DFT results

Calculations on the gas-phase dissociation RhMeF → RhF + CH3 with r2SCAN-D4//ωB97X-D3(BJ) (remark: not checked against measurements; an electronic state is unsure) yield a D_0 of 2.27 eV.

With r2SCAN-D4//ωB97X-D3(BJ), we obtain for the gas-phase dissociation InMe2(OCH2CF3) → InMe(OCH2CF3) + CH3 (remark: not checked against measurements) a D_0 of 2.40 eV.

With ωB97M-V//ωB97X-D3(BJ), we obtain for the gas-phase dissociation ZnMe → Zn + CH3 (remark: not checked against measurements) a D_0 of 0.65 eV.

With PBE0-D3(BJ)//ωB97X-D3(BJ), we obtain for the Rh(CO)3 + I channel of gas-phase RhI(CO)3 dissociation (remark: not checked against measurements) a D_0 of 2.73 eV.

With ωB97M-V//ωB97X-D3(BJ), we obtain for the AlFCl + H channel of gas-phase AlHFCl dissociation (remark: not checked against measurements) a D_0 of 3.66 eV.

With ωB97M-V//ωB97X-D3(BJ), we obtain for the gas-phase dissociation MoCl4(NH2) → MoCl3(NH2) + Cl (remark: not checked against measurements) a D_0 of 2.33 eV.

Calculations on the gas-phase dissociation PdCpF → PdCp + F with ωB97M-V//ωB97X-D3(BJ) (remark: not checked against measurements; a ground state's spin is unsure; a structure keeps a stray imaginary mode) yield a D_0 of 3.58 eV.

Calculations on the CH3 + Cl channel of gas-phase CH3Cl dissociation with r2SCAN-D4//ωB97X-D3(BJ) (remark: not checked against measurements) yield a D_0 of 3.39 eV.

With B2GP-PLYP-D3(BJ)//ωB97X-D3(BJ), we obtain for the gas-phase dissociation HfCp(NH2) → Hf(NH2) + Cp (remark: not checked against measurements) a D_0 of 4.42 eV.

With CCSD(T)//ωB97X-D3(BJ), we obtain for the dissociation of gaseous Se(NH2)2 into Se(NH2) and NH2 (remark: not checked against measurements) a D_0 of 2.33 eV.

Calculations on the CHBr + H channel of gas-phase CH2Br dissociation with CCSD(T)//ωB97X-D3(BJ) (remark: not checked against measurements; a ground state's spin is unsure; spin-contaminated) yield a D_0 of 4.35 eV.

With B2GP-PLYP-D3(BJ)//ωB97X-D3(BJ), we obtain for the gas-phase dissociation ZrF3(NH2) → ZrF2(NH2) + F (remark: not checked against measurements) a D_0 of 6.67 eV.

Calculations on the gas-phase dissociation SiEt(NMe2)2 → Si(NMe2)2 + C2H5 with B2GP-PLYP-D3(BJ)//ωB97X-D3(BJ) (remark: not checked against measurements) yield a D_0 of 1.56 eV.

Calculations on the gas-phase dissociation IrCp(CO)(PMe3) → Ir(CO)(PMe3) + Cp with B2GP-PLYP-D3(BJ)//ωB97X-D3(BJ) (remark: not checked against measurements) yield a D_0 of 4.27 eV.

With r2SCAN-D4//ωB97X-D3(BJ), we obtain for the gas-phase dissociation AlMe(NCO) → AlMe + NCO (remark: not checked against measurements) a D_0 of 4.00 eV.

With CCSD(T)//ωB97X-D3(BJ), we obtain for the gas-phase dissociation SiCpF → SiCp + F (remark: not checked against measurements) a D_0 of 6.31 eV.